Within r²SCAN, hexagonal Pt4InBi2Te (P-6m2) is found to have a calculated band gap of 0.0 eV.